Simulation summary

compound & case & theory & result \\
\hline
diamond (carbon) & substitutional Al dopant (Al_C), charge 0, spin 1/2, about C3v symmetry, nucleus: C with 3 C at 1.50 to 1.52 Å and 1 Al at 1.77 Å, 2.92 Å from the atom with the most spin, mean of 3 alike & HSE & ¹³C Fermi contact term a 3.40 MHz; b(¹³C) (where A∥ = a + 2b) 4.62 MHz; net spin within the atom's Voronoi cell 0.032 electrons; s-projected spin magnetization within the atom's PAW sphere 0.001 electrons; net p-electron spin within the atom's projector augmented-wave sphere 0.022 electrons \\
4H-silicon carbide & substitutional Fe on the Si site (Fe_Si), 4H polytype, charge 0, spin 2, on the hexagonal site of Si, about Cs symmetry, nucleus: C with 3 Si at 1.87 to 1.90 Å and 1 Fe at 1.98 Å, 1.98 Å from the atom with the most spin, mean of 2 alike & PBEsol on HSE06 geometries & ¹³C Fermi contact term a -3.08 MHz; b(¹³C) (where A∥ = a + 2b) -1.70 MHz; net spin within the atom's Voronoi cell 0.031 electrons \\